AlCa₂Sr, (110) thin film, about 8 Å thick, orientation given in the ordered crystal's axes, with scandium in place of the outermost calcium; PBEsol; DOS near E_F (about ±0.2 eV) 1.444 states/eV per atom
Hf2ZrTiN4 (space group R-3m), (11-20) surface, 7.9 Å film; PBEsol; DOS near E_F (about ±0.2 eV) 0.558 states/eV per atom
vanadium(001) (space group Fd-3m, No. 227), thickness t = 6.3 Å; PBEsol; DOS near E_F (about ±0.2 eV) 0.983 states/eV per atom
ZnCu₂O₃(100) (space group Pmmn, No. 59), thickness t = 5.9 Å; WC; DOS near E_F (about ±0.2 eV) 0.782 states/eV per atom
Al₃Rh₂Fe(110) (space group P4/mmm, No. 123), thickness t = 8.3 Å; r2SCAN; DOS near E_F (about ±0.2 eV) 0.541 states/eV per atom; spin polarisation near the Fermi level -30.50 %; highest spin moment of any atom 2.468 μ_B
TaRu3Al2 (space group P4/mmm), (110) surface, 4.3 Å film; mBEEF; DOS near E_F (about ±0.2 eV) 1.131 states/eV per atom
In₃Pt₂Y₂(110) (space group C2/m, No. 12), thickness t = 11.9 Å; HISS+SOC; DOS near E_F (about ±0.2 eV) 0.478 states/eV per atom
Zn₂Pt₂La (space group I4/mmm, No. 139); HSE06; DOS near E_F (about ±0.2 eV) 0.371 states/eV per atom
LaRhSn3 (space group I4mm), (100) surface, 4.7 Å film; PBEsol (remark: doubtful); DOS near E_F (about ±0.2 eV) 0.804 states/eV per atom
Ni₃Pd₄TiGe₄(001) (space group P-42m, No. 111), thickness t = 12.8 Å; HISS; DOS near E_F (about ±0.2 eV) 0.303 states/eV per atom; spin polarisation near the Fermi level -20.74 %; highest spin moment of any atom 0.991 μ_B
Bi₂La₄AsN₂ (space group C2/m, No. 12); r2SCAN+SOC (remark: doubtful); DOS near E_F (about ±0.2 eV) 0.238 states/eV per atom
MoNb₄(100) (space group I4/m, No. 87), thickness t = 10.9 Å; PBEsol; DOS near E_F (about ±0.2 eV) 1.082 states/eV per atom
Zn₃Cu₂Sc₂(100) (space group C2/m, No. 12), thickness t = 8.3 Å; r2SCAN+D3(BJ); DOS near E_F (about ±0.2 eV) 0.703 states/eV per atom
AlAg₄Au₅(110) (space group P4/mmm, No. 123), thickness t = 4.2 Å; LDA; DOS near E_F (about ±0.2 eV) 0.362 states/eV per atom
YScCu (space group P4/nmm), (101) surface, 11.1 Å film; PBEsol; DOS near E_F (about ±0.2 eV) 1.163 states/eV per atom
Ta7Cr6, (10-11) film, about 8 Å thick, with W for the outermost Cr; r2SCAN; DOS near E_F (about ±0.2 eV) 1.024 states/eV per atom
AlPtHf (space group P-62m, No. 189); r2SCAN; DOS near E_F (about ±0.2 eV) 0.360 states/eV per atom
SmCoSb2 (space group P4/nmm), (100) surface, 6.4 Å film; PBEsol; DOS near E_F (about ±0.2 eV) 2.867 states/eV per atom; spin polarisation near the Fermi level 79.08 %; highest spin moment of any atom 5.618 μ_B
WC-type HfS (space group P-6m2); HSE06; DOS near E_F (about ±0.2 eV) 0.048 states/eV per atom
AuPtCa₄(101) (space group P4/mmm, No. 123), thickness t = 16.2 Å; PBEsol; DOS near E_F (about ±0.2 eV) 0.402 states/eV per atom
tungsten tetraboride (space group P6₃/mmc, No. 194); PBEsol; DOS near E_F (about ±0.2 eV) 0.106 states/eV per atom
ordered RhIn₀.₂Al₀.₈(101) (space group P4/mmm, No. 123), thickness t = 8.7 Å; r2SCAN; DOS near E_F (about ±0.2 eV) 0.373 states/eV per atom
AgPt₃Ca₄(10-10) (space group R-3m, No. 166), thickness t = 7.1 Å; r2SCAN; DOS near E_F (about ±0.2 eV) 0.290 states/eV per atom
HfPtPd2 (space group I4/mmm), (100) surface, 4.0 Å film; HSE06; DOS near E_F (about ±0.2 eV) 0.276 states/eV per atom
Mo₂MgSi₂ (space group P4/mbm, No. 127); r2SCAN; DOS near E_F (about ±0.2 eV) 0.148 states/eV per atom
AlRhRuTi(110) (space group F-43m, No. 216), thickness t = 6.4 Å; optB88-vdW; DOS near E_F (about ±0.2 eV) 0.665 states/eV per atom
PdFe₂Ti₃, (110) thin film, about 8 Å thick, orientation given in the ordered crystal's axes, with manganese in place of the outermost iron; AM05; DOS near E_F (about ±0.2 eV) 0.970 states/eV per atom
Y3Si (space group Pnma), (010) surface, 4.5 Å film; PBEsol; DOS near E_F (about ±0.2 eV) 1.692 states/eV per atom
Co₂EuP₂(101) (space group I4/mmm, No. 139), thickness t = 10.6 Å; r2SCAN; DOS near E_F (about ±0.2 eV) 0.757 states/eV per atom; spin polarisation near the Fermi level 50.54 %; highest spin moment of any atom 6.867 μ_B
TaNbMoP3 (space group Cm), (010) surface, 6.5 Å film; HSE03+SOC; DOS near E_F (about ±0.2 eV) 0.558 states/eV per atom
Cu₃Ag(11-20) (space group R-3m, No. 166), thickness t = 5.3 Å; BEEF-vdW; DOS near E_F (about ±0.2 eV) 0.339 states/eV per atom
Cu₃Ca₂ (space group P-3m1, No. 164); PBEsol; DOS near E_F (about ±0.2 eV) 0.530 states/eV per atom